- scheelite hafnium germanate, H_i center: DFT-HSE06 (+/−) defect level above the top of the valence band 4.46 eV, (+/−) defect level below the bottom of the conduction band 1.79 eV
- bixbyite In2O3 (Ia-3), N on O's site next to Ti on In's site: PBE0 (3+/2+) defect level above the top of the valence band 1.48 eV, (2+/0) defect level above the top of the valence band 2.17 eV
- Cu2CdSiSe4 (Pmn21, #31), Dy_Cd center: r²SCAN with HSE06 band edges (remark: further charges may be stable; 4f levels left out) (+/0) defect level above the top of the valence band 1.55 eV, (+/0) defect level below the bottom of the conduction band 0.02 eV
- SrRuO3 (Pnma), dilute Y solute: DFT-r2SCAN (remark: it replaces Ru; with a chemical potential of -1.27 eV for the replaced atom) solution energy referenced to the solute's elemental chemical potential -7.60 eV
- Ca5Pt4Au (1 0 0) (P4/mmm, #123), terminated by Au (out of Pt4Au) over 5 Ca: DFT-r2SCAN work function Φ 3.40 eV
- ErCo2Si2 (0 0 1) (I4/mmm, #139), terminated by half a layer of Er over Si: DFT-r2SCAN surface formation energy 2.02 J m-2
- La2NiBi (1 0 0) (Pnma, #62), terminated by Bi over La and Ni: r²SCAN+rVV10 surface formation energy 1.09 J m-2
- 2H-tungsten disulphide, Mo_W-N_S pair: DFT-HSE06 binding energy for (Mo_W-N_S) (q = 0) formed from Mo_W (q = 0) + N_S (q = 0) (energy released on pairing) -0.08 eV, binding energy for (Mo_W-N_S) (q = -1) formed from Mo_W (q = 0) + N_S (q = -1) (energy released on pairing) -0.09 eV